Computed values

Na₂Zn₉Al₈ (R-3m) | r2SCAN | mean atomic volume 16 A^3/atom
As₂Te₂Se (P2₁), temperature: 300 | r²SCAN+rVV10 | lattice contribution to the c-axis thermal conductivity at 300 K from Boltzmann transport theory at the r2SCAN level 0.87 W m⁻¹ K⁻¹
(110)-oriented perovskite CaCoH₃ surface | r2SCAN | γ_surf 1.2 J/m^2
BeSi₂S (R3m), temperature: 300, grain: 20 | Boltzmann equation in PET-MAD, on a structure that the potential relaxed and DFT didn't | proportion of lattice thermal conductivity due to interband phonon tunnelling at 300 K (Boltzmann transport, machine-learned interatomic potential) 0.23 % | fraction of the scattering of heat-carrying phonons arising from four-phonon (4ph) processes at 300 K in a Boltzmann transport calculation with a machine learning interatomic potential (MLIP) 6.3 % | MFP below which phonons contribute 50% of κ_lat at 300 K (ML potential, BTE) 76.3 nm | phonon thermal conductivity along a at 300 K from the BTE with MLIP force constants 37.53 W m⁻¹ K⁻¹ | MLIP-BTE κl ∥ b at 300 K 37.53 W m⁻¹ K⁻¹ | c-axis lattice thermal conductivity at 300 K from the Boltzmann transport equation with a machine-learned potential 32.90 W m⁻¹ K⁻¹